DFT results

DD-RSH-CAM+SOC run on Lu2O3 in C2/m finished: theoretical direct gap E_g,dir = 6.893 eV; vs experiment: Lu2O3 (cubic, Ia-3): band gap = 5.8 eV
HSE06 run on AgAlTe2 in P-4m2, on the lattice of AgGaTe2 finished: theoretical direct gap E_g,dir = 1.419 eV; vs experiment: unstrained AgAlTe2 (I-42d): band gap = 2.27 eV
optB86b-vdW run on niobium(IV) sulfide in P6₃/mmc, using the NbSe₂ cell parameters finished: theoretical band-gap energy = 0.00 eV; vs experiment: unstrained NbS2 (phase not stated): band gap = 0 eV (a metal, no gap)
PBEsol run on Cs2KRbTe2 in P-4m2 finished: V/N = 52.3 A^3/atom
r2SCAN+rVV10 run on Ti₅S₂Se₆Te₂ in P3m1, under biaxial strain of +1% in the (0001) plane finished: lattice constant a = 3.591 Å, lattice parameter c = 30.76 Å, ρ = 4.992 g/cc, mean nearest-neighbour (NN) spacing = 2.549 Å, shortest Se–neighbor distance in the first coordination shell = 2.519 Å, longest Se–X distance (X = first-shell neighbor) = 2.585 Å
PBEsol run on Ti₂ZrLuP₂ in I4mm, under biaxial strain of -0.75% in the (001) plane finished: minimum optical phonon frequency ω_min at the Γ point (imaginary modes negative) = 130.2 cm⁻¹
r2SCAN run on W₂V₂CN in I4̄m2 finished: ΔE_f = -0.42 eV/atom
r2SCAN run on GaCuAgSc in F4̄3m finished: ρ = 7.397 g/cc, mean nearest-neighbour (NN) spacing = 2.753 Å, lattice constant a = 6.357 Å, mean bond length between the Ga site and its 8 nearest neighbours = 2.753 Å